[PET-OMat-S (machine-learned potential)] Pd4In3Sn3 (P2/c): lowest optical phonon frequency at Γ (imaginary shown as negative) = 34.14 cm^-1
[r2SCAN] TlHgSbBr6 (P312, #149): lowest optical phonon frequency at Γ (imaginary shown as negative) = 12.90 cm^-1
[PBEsol] MgIn2HfO6 (R-3): lowest optical phonon frequency at Γ (imaginary shown as negative) = 123.9 cm^-1, mean electronic dielectric constant ε∞ = 4.394, isotropically averaged refractive index n(λ → ∞) = 2.096, double refraction (ne − no) = 0.012
[PBEsol] Co4AgSn5 (P4/mmm, #123): lowest optical phonon frequency at Γ (imaginary shown as negative) = -30.75 cm^-1
[vdW-DF-C09] HfZrB2 (P4/mmm, #123): lowest optical phonon frequency at Γ (imaginary shown as negative) = 142.0 cm^-1
[HSE06] Sc3Ni2Al (P4/mmm): lowest optical phonon frequency at Γ (imaginary shown as negative) = 103.8 cm^-1
[r2SCAN] Sn4STe3 (R3m, #160): lowest optical phonon frequency at Γ (imaginary shown as negative) = 27.40 cm^-1
[PET-OMat-S (machine-learned potential)] Pt2Pd3Si4 (P3m1, #156): lowest optical phonon frequency at Γ (imaginary shown as negative) = 34.77 cm^-1
[LDA] CS2 (P42/mnm): lowest optical phonon frequency at Γ (imaginary shown as negative) = 50.83 cm^-1
[PET-OMat-S (machine-learned potential)] V3W2 (C2/m, #12): lowest optical phonon frequency at Γ (imaginary shown as negative) = 111.0 cm^-1
[PET-OMat-S (machine-learned potential)] Fe3Ni5 (P4/mmm, #123): lowest optical phonon frequency at Γ (imaginary shown as negative) = 84.80 cm^-1
[PET-MAD-S 1.6+D3(BJ) (machine-learned potential)] W2ZrS5Te (Cm, #8): lowest optical phonon frequency at Γ (imaginary shown as negative) = 79.95 cm^-1
[PET-OMat-S (machine-learned potential)] MnFe4Ni3 (C2): lowest optical phonon frequency at Γ (imaginary shown as negative) = 135.2 cm^-1
[PET-OMat-S (machine-learned potential)] Hf2FeIr3 (Cmmm, #65): lowest optical phonon frequency at Γ (imaginary shown as negative) = 72.33 cm^-1
[PET-MAD-S 1.6 (machine-learned potential)] Ir7Zn (Fm-3m): lowest optical phonon frequency at Γ (imaginary shown as negative) = 81.91 cm^-1
[PET-OMat-S (machine-learned potential)] Cu3BrI2 (Imm2, #44): lowest optical phonon frequency at Γ (imaginary shown as negative) = 37.22 cm^-1